Simulation summary

formula & symmetry & system & functional & remark & formation energy [eV/atom] & observed \\
\hline
ordered Mg$_{0.5}$Hg$_{0.25}$Zn$_{0.25}$Te & R3m & - & DFT-PBE & - & -0.58 & - \\
10H-PbI$_2$ & - & two-dimensional crystal, 1-layer & rev-vdW-DF2 & - & -0.87 & - \\
Tl$_3$NSe$_3$ & R3m & - & DFT-r2SCAN & doubtful: it includes the strain energy of another functional's geometry & 0.05 & - \\
strontianite (SrCO3) & Pnma & - & MACE-MPA-0 (machine-learned potential) & - & -2.47 & formation enthalpy -2.5291 eV/atom (298 K) \\
ordered LaGa$_{0.5}$Al$_{0.5}$O$_3$ & I4/m & - & DFT (LDA) & doubtful: it includes the strain energy of another functional's geometry & -3.44 & - \\
ordered Na$_2$Si$_{0.5}$Ge$_{0.5}$S$_3$ & Cm & - & DFT-PBE & - & -0.93 & - \\
Mo$_2$CoS$_4$ & C2/m & - & PET-OMat-S (machine-learned potential) & - & -0.62 & - \\
rhombohedral Sb2Se3 & R-3m & - & PBE+D3(BJ) & - & -0.27 & Sb2Se3 (orthorhombic, Pnma): formation enthalpy -127.6 kJ/mol (298 K) \\
ordered Na$_{0.5}$Li$_{1.5}$CO$_3$ & C2/m & - & r2SCAN+D3(BJ) & doubtful: it includes the strain energy of another functional's geometry & -1.89 & - \\
MoSSe & P$\bar{3}$m1 & two-dimensional crystal, 1-layer & PET-OMat-S+D3(BJ) (machine-learned potential) & - & -0.74 & - \\
ZrTiGe2 & Amm2 & - & DFT-r2SCAN & doubtful: it includes the strain energy of another functional's geometry & -0.55 & - \\
FeRu$_3$ & P6$_3$/mmc & - & DFT-PBEsol & - & 0.03 & - \\